Calculated properties

At the AM05 level, SnAu₂Ba₂ (Immm) ((100) in-plane biaxial strain of +3%, no out-of-plane cell relaxation) shows a density of states within about 0.2 eV of the Fermi level of 0.376 states/eV per atom.
At the LAK level, CaAuLi (Imm2) (on the lattice of CaAuAg) shows a density of states within about 0.2 eV of the Fermi level of 0.426 states/eV per atom.
At the vdW-DF3-opt1 level, Al₄Pd₂Au (Cmmm) shows a density of states within about 0.2 eV of the Fermi level of 0.284 states/eV per atom.
According to PBEsol, RuNiCuAl2 (I4mm) has a density of states within about 0.2 eV of the Fermi level of 0.443 states/eV per atom, a shear modulus (Hill average) of 92.38 GPa, a Young's modulus (Hill average) of 237.6 GPa, an elastic constant C11 of 266.9 GPa, an elastic constant C12 of 145.7 GPa and an elastic constant C13 of 143.9 GPa.
At the LAK level, HfCo₂Si₂ (I4/mmm) ((110) in-plane biaxial strain of +2%, no out-of-plane cell relaxation) shows a density of states within about 0.2 eV of the Fermi level of 0.403 states/eV per atom.
According to PBEsol, CdGeBi₂ (I4̄2d) (keeping the CdPbBi₂ lattice) has a density of states within about 0.2 eV of the Fermi level of 0.200 states/eV per atom.
According to optB88-vdW, Ge₄Si₃C (Pm) (ε_biax = -3.6% in the (100) plane) has a density of states within about 0.2 eV of the Fermi level of 0.160 states/eV per atom.
At the r2SCAN level, TiZr5 (C2/m) shows a density of states within about 0.2 eV of the Fermi level of 1.671 states/eV per atom.
According to optB88-vdW, Al₅CuCo₂ (Pm) has a density of states within about 0.2 eV of the Fermi level of 0.367 states/eV per atom.
At the r2SCAN level, CuRu₂NbW₂ (P4mm) (keeping the Ta₂NbRu₂Cu lattice) shows a density of states within about 0.2 eV of the Fermi level of 1.024 states/eV per atom, a Drude plasma energy (mean over directions) of 3.892 eV, a Drude plasma energy (in the basal plane) of 4.469 eV, a resistivity times mean free path, ρλ (mean over directions) of 11.37 10⁻¹⁶ Ω m² and a resistivity times mean free path, ρλ (in the basal plane) of 8.754 10⁻¹⁶ Ω m².
At the HSE06 level, Pt₅Rh (C2/m) shows a density of states within about 0.2 eV of the Fermi level of 1.274 states/eV per atom, a shear modulus (Hill average) of 35.25 GPa, a Young's modulus (Hill average) of 101.5 GPa, a Poisson's ratio (Hill average) of 0.439, a longitudinal speed of sound in a polycrystal of 4.016 km/s and a transverse speed of sound in a polycrystal of 1.325 km/s.
At the LDA level, α′-Ag3In (Pm-3m) shows a density of states within about 0.2 eV of the Fermi level of 0.284 states/eV per atom and a mean Fermi velocity of 12.51 10⁵ m/s.